| Compound | Space group | System | Method | Directionally averaged lattice thermal conductivity κL at 300 K from the r2SCAN phonon BTE [W m⁻¹ K⁻¹] | Minimum principal component of κph(300 K) from the BTE at the r²SCAN level [W m⁻¹ K⁻¹] | r2SCAN Boltzmann-transport lattice thermal conductivity anisotropy (highest/lowest direction) at 300 K |
|---|---|---|---|---|---|---|
| Ag1 Au1 Ga2 Te4 | I4̄, tetragonal | temperature: 300 | Boltzmann equation in r2SCAN | 0.47 | 0.41 | 1.23 |